Computed values

[PBE0-D3(BJ)//ωB97X-D3(BJ)] gas-phase dissociative ionization e⁻ + VCp2 → VCp⁺ + Cp + 2 e⁻ (remark: not checked against measurements): thermodynamic energy threshold E_thr at 0 K = 10.60 eV
[PBE0-D3(BJ)//ωB97X-D3(BJ)] ion-pair production in the gas phase (e + TiH2F → TiHF⁺ + H⁻ + e) (remark: not checked against measurements): thermodynamic energy threshold E_thr at 0 K = 9.62 eV
[PBE0-D3(BJ)//ωB97X-D3(BJ)] reaction GaH(OH2)(g) + e⁻ → Ga(OH2)⁻(g, weakly bound fragment complex) + H(g) (remark: not checked against measurements): thermodynamic energy threshold E_thr at 0 K = 2.21 eV
[B2GP-PLYP-D3(BJ)//ωB97X-D3(BJ)] ion-pair production in the gas phase (e + GeF3(OH) → GeF2(OH)⁺ + F⁻ + e) (remark: not checked against measurements): thermodynamic energy threshold E_thr at 0 K = 11.18 eV
[B2GP-PLYP-D3(BJ)//ωB97X-D3(BJ)] gas-phase ion-pair formation e⁻ + InHMeCl → InHCl⁺ + CH3⁻ + e⁻ (remark: not checked against measurements): thermodynamic energy threshold E_thr at 0 K = 10.06 eV
[ωB97M-V//ωB97X-D3(BJ)] dissociative electron attachment to gas-phase SbO(OH)2 forming OH⁻ and SbO(OH) (remark: not checked against measurements): thermodynamic energy threshold E_thr at 0 K = 0.22 eV
[PBE0-D3(BJ)//ωB97X-D3(BJ)] gas-phase dissociative electron attachment e⁻ + HfCl3(NEtMe) → HfCl2(NEtMe) + Cl⁻ (remark: not checked against measurements): thermodynamic energy threshold E_thr at 0 K = 1.76 eV
[ωB97M-V//ωB97X-D3(BJ)] gas-phase dissociative ionization e⁻ + GaMeBr2 → GaBr2 + CH3⁺ + 2 e⁻ (remark: not checked against measurements): thermodynamic energy threshold E_thr at 0 K = 12.84 eV